K-beta-alumina (KAl11O17): calculated and measured properties

Density: calculated: r2SCAN 3.27 g/cm³ | expt.: 3.3 g/cm³ (β-alumina)